Simulation summary

Calculations on N in place of one Mo atom in the top plane of the stepped Mo(321) surface (N relaxes off the site) with BEEF-vdW on rescaled rev-vdW-DF2 geometries (remark: the same calculation in rev-vdW-DF2 missed its lab check on pure metals; metastable, as the impurity lies lower away from the site) yield a N-on-Mo defect formation energy E_f (chemical potentials: gas-phase NH₃ − 3/2 H₂ for N, elemental solid for Mo) of -0.27 eV and an E_segr from a like site at 4.0 Å depth to this site (negative if exothermic) of -2.87 eV.
With LAK on r2SCAN geometries, we obtain for an O atom (bonded to 2 Ga and 1 Zn; 3.10 Å from the defect) at interstitial H (charge -1; as a hydroxyl; nearest metals Ga at 2.4 Å, Zn at 2.6 Å, In at 2.6 Å, Ga at 3.0 Å and Ga at 3.1 Å) in reduced-density amorphous InGaZnO₄ (ρ = 4.75 g cm⁻³) (remark: such values missed their lab check; a learned potential made the glass; metals trap two of the electrons, and in HSE06 such forms are almost never as stable as charge +1; includes a lasting rearrangement of the glass; the sign means little, as η is near 1) a C_Q (e²qQ/h) of ¹⁷O of -4.77 MHz.
With HSE06 on r2SCAN geometries, we obtain for an In atom (neighbours O at 2.09, 2.10, 2.12, 2.16 and 2.24 Å; nearest metal In at 3.16 Å; 5.02 Å from the defect) at an O vacancy holding one H (charge 0; as H on metal; the missing O was bonded to 2 In and 1 Ga; nearest metals In at 1.9 Å, In at 2.0 Å, Ga at 2.7 Å, In at 3.4 Å and In at 3.6 Å) in a-InGaO (In:Ga = 2:1) (remark: a learned potential made the glass; it may ionize in a larger cell; this form is never the stable one in HSE06) a spin-up minus spin-down s-electron count in the atomic PAW sphere of 0.004 electrons, a p component of the local spin magnetization in the PAW sphere of 0.002 electrons and a local d spin magnetization in the PAW sphere of 0.001 electrons.
Calculations on the electron-attachment-induced cleavage of vapor-phase SiCl₄ into neutral SiCl₃ and the atomic chlorine anion with B2GP-PLYP-D3(BJ)//ωB97X-D3(BJ) (remark: not checked against measurements) yield a thermochemical threshold at 0 K of 1.08 eV.
Calculations on the gas-phase dissociative ionization e⁻ + ZrCpH → ZrH + Cp⁺ + 2 e⁻ with r2SCAN-D4//ωB97X-D3(BJ) (remark: not checked against measurements; a ground state's spin is unsure) yield a thermochemical threshold at 0 K of 12.66 eV.
Calculations on the reaction Ru(CH3)Cp(CO)2* → Ru(CH2)Cp(CO)2* + H* on Ru(0001) with RPBE//rev-vdW-DF2 (remark: this method puts whole depositions too far uphill) yield a reaction energy with each species adsorbed separately of -0.60 eV.
Calculations on an ordered monolayer of the aminosilane C16H21NSi (O-H* + R-SiMe2(NMe2) → O-SiMe2R* + HNMe2, R = biphenyl-4-yl) on β-Si₃N₄(0001) with OH at 6.0 × 10¹⁴ cm⁻² and NH at 6.0 × 10¹⁴ cm⁻² (2 × 10¹⁴ molecules/cm², 1 per cell) with rev-vdW-DF2 (remark: this kind of calculation missed its lab check; such tilts were far too large) yield a tilt angle of the tails relative to the surface normal of 56 °.
Calculations on an 8-layer stack of MoS2 in AbA BcB CaC AbA BcB CaC AbA BcB stacking (sites lettered from the bottom, anions in capitals) with rev-vdW-DF2 with spin-orbit coupling (remark: not checked against measurements) yield a VB edge position at Γ relative to E_vac on the upper side of -5.617 eV, a projected weight of the highest-energy valence band state on layer 1 from the bottom of 0.00 %, a projected weight of the highest-energy valence band state on layer 2 from the bottom of 0.00 %, a projected weight of the highest-energy valence band state on layer 3 from the bottom of 0.00 %, a projected weight of the highest-energy valence band state on layer 4 from the bottom of 1 % and a projected weight of the highest-energy valence band state on layer 5 from the bottom of 7 %.
Calculations on CH₃O* → HCHO* + H* on W(110) with RPBE//rev-vdW-DF2 yield a barrier height from the adsorbed reactant to the transition state of 0.90 eV.
With r²SCAN, we obtain for a substitutional arsenic impurity at the oxygen site in alpha-quartz SiO₂ (charge state -1) (remark: such values missed their lab check; the frozen core may make Si's shifts 10 to 20% too large) an initial-state Si 2p core-level binding-energy shift relative to the perfect crystal (single atom 2.2 Å from the defect center, lower value of the 2 inequivalent sites at that distance) of -1.71 eV, an initial-state ΔEB(Si 2p) w.r.t. perfect crystal (one atom at r = 2.2 Å from defect center, higher-valued of 2 site types at this r) of -1.59 eV, an initial-state shift in Si 2p core-electron binding energy (ΔCEBE) from its perfect-crystal value, for a single atom 3.0 Å from the defect center of -0.69 eV and an initial-state shift in Si 2p core-electron binding energy (ΔCEBE) from its perfect-crystal value, for a single atom 3.5 Å from the defect center of -0.80 eV.
Calculations on a Ge vacancy near the interface of pseudomorphic Si0.5Ge0.5 on Si(001) (7.8 Å into the Si0.5Ge0.5 from interface 1, at a site bonded to 2 Ge + 2 Si) with HSE06 (remark: one site in one model; a nearby site is lower; a lower state of another sort isn't counted; this method missed its lab check; includes rebonding) yield a defect level above the Si₀.₅Ge₀.₅ VBM for a change of charge from -1 to -2 with atoms frozen in the initial-state geometry of 0.73 eV, a lattice relaxation energy following the vertical -1 → -2 transition of 0.27 eV, a defect level above the Si₀.₅Ge₀.₅ VBM for a change of charge from -2 to -1 with atoms frozen in the initial-state geometry of 0.25 eV, a lattice relaxation energy following the vertical -2 → -1 transition of 0.22 eV and a configuration coordinate displacement ΔQ for the -1/-2 transition of 8.0 amu^½ Å.
With r2SCAN+rVV10, we obtain for a shorted capacitor of polar (Pca21) ZrO2 (001) between RuAl(110) electrodes (8 cation planes thick, CsCl-type RuAl strained to fit the film, abrupt single-domain model, polarization counted from cubic fluorite, planes counted from the interface that the polarization points away from) (remark: not checked against measurements) a DOS(EF) of cation plane 7 of 0.0056 per eV per cation and a DOS(EF) of cation plane 8 of 0.11 per eV per cation.
With rev-vdW-DF2, we obtain for an ordered monolayer of the alkene C12H7F17 (Si-H* + R-CH=CH2 → Si-CH2CH2R*, R = 1H,1H,2H,2H-perfluorodecyl) on Si(100)-(2×1), with one H on each dimer atom (2.26 molecules per nm², 2 per cell) (remark: not checked against measurements) a monolayer formation energy per molecule from the uncoated substrate and the vapor (negative values favorable) of -2.09 eV and a monolayer formation energy per unit area from the uncoated surface and the gas (negative if favourable) of -4.7 eV/nm².
With ωB97M-V//ωB97X-D3(BJ), we obtain for gaseous TaCl2(NMe2) (name: dichloro(dimethylamido)tantalum) (remark: a ground state's spin is unsure) a Ta 5d contribution to the orbital occupied by the extra electron at the optimized anion geometry of 53 %, a Ta 6s contribution to the orbital occupied by the extra electron at the optimized anion geometry of 40 %, a fraction of the excess-electron orbital not spanned by the occupied free-atom shells at the anion equilibrium geometry of 5 % and a root-mean-square (RMS) radius of the orbital occupied by the extra electron in the geometry-optimized anion of 2.0 angstrom.
With HSE06 on r2SCAN+rVV10 geometries, we obtain for polar orthorhombic (Pca21) Hf0.5Zr0.5O2 with Sm on 6.25% of the cation sites and compensating vacancies on 1.56% of the O sites (stress-free, one quasi-random Hf15Zr15Sm2O63 cell, uniform polarization reversal through the tetragonal structure) (remark: the tetragonal structure is distorted; 4f levels left out) a calculated electronic band gap (at the transition state) of 5.18 eV.
Calculations on the gas-phase dissociation Si(NMe2)2(OEt)⁻ → Si(NMe2)2 + OEt⁻ with ωB97M-V//ωB97X-D3(BJ) (remark: not checked against measurements) yield an energy of dissociation at 0 K of 2.44 eV.
Calculations on the splitting of surface-bound PO into adsorbed oxygen and phosphorus atoms on Rh(211) with rev-vdW-DF2 (remark: this method missed its lab check) yield a barrier height from the adsorbed reactant to the transition state of 0.92 eV.
Calculations on the gas-phase dissociation TiCl3(OSiMe3) → TiCl2(OSiMe3) + Cl with B2GP-PLYP-D3(BJ)//ωB97X-D3(BJ) (remark: not checked against measurements) yield a dissociation energy at 0 K of 4.16 eV.
With PBE0-D3(BJ)//ωB97X-D3(BJ), we obtain for the gas-phase ion-pair formation e⁻ + SbH2Et → SbH2⁻ + C2H5⁺ + e⁻ (remark: not checked against measurements) a thermochemical threshold at 0 K of 9.07 eV.
With r²SCAN, we obtain for rock salt-type AlN:Er (4.17% of cations) (σ = 0, single SQS configuration, Al₄₆Er₂N₄₈) (remark: the same calculation in r2SCAN+rVV10 missed its lab check) a relative energy with respect to the wurtzite phase of 370.8 meV per formula unit.
Calculations on regular network Hf-O bond near the interface of a-InGaZn₄O₇ with an a-HfO₂ overlayer (1.7 Å into the amorphous HfO2 from interface 2, total charge 0, reaction: Hf-O + H2 → Hf-H + H-O) with r²SCAN (remark: one path at one site in one model; not checked against measurements) yield an energy of the initial state with respect to the neutral site plus free H₂ of 1.99 eV, an energy of the transition state with respect to the neutral site plus free H₂ of 2.29 eV and a final-state energy relative to the isolated neutral site and gas-phase H₂ of 1.72 eV.
With RPBE on r2SCAN+rVV10 geometries, we obtain for Ta adatom on free-standing single-layer 1H-MoS₂ with a 21.8° tilt boundary of 5- and 7-fold rings containing Mo-Mo bonds (remark: the same calculation in r2SCAN+rVV10 missed its lab check) an Eb at the lowest-energy site, relative to the free atom (positive = bound) of 6.33 eV, an ETS − E_free atom for penetration through the sheet of -5.32 eV, an energy at the most stable site relative to an adatom on the pristine sheet of -4.02 eV and a ΔETS for passing through the sheet (ref. adatom on pristine sheet) of -3.01 eV.
Calculations on a Si atom (bonded to 1 O at 1.63 Å, 1 N at 1.76 Å and 2 C at 1.86 to 1.89 Å; 1.9 Å from the defect's centre; 0.7 Å into the 4H-SiC from the interface) at a C dangling bond (backed by three Si) (charge 0; spin moment 1 μB; 0.8 Å into the 4H-SiC from the interface) in a stack of (112̄0) 4H-SiC with a nitrided SiO₂ dielectric with HSE06 ΔSCF (remark: atoms' shifts narrowly missed their lab check; one small model of the interface; the mean of any spin-split line; the frozen core made Si's shifts 12% too large in test molecules) yield an EB(Si 2p, with defect) − EB(Si 2p, same atom without defect) of -0.01 eV.
Calculations on the reaction HCl* → Cl* + H* on Si-terminated CoSi2(111) precovered with 2.0 Co(Cp) per nm² (1.49 nm² cell) with harmonic transition-state theory on rev-vdW-DF2 (remark: this method missed its lab check on clean surfaces' barriers; the barrier may be too low, as DFT didn't follow the whole path) yield a 200 °C forward rate constant, log10(k/s⁻¹) of 13.0, a 300 °C forward rate constant, log10(k/s⁻¹) of 13.1, a 400 °C forward rate constant, log10(k/s⁻¹) of 13.1 and a common logarithm of the rate constant of the back reaction in s⁻¹ per site, at 300 °C and unit coverages of 5.0.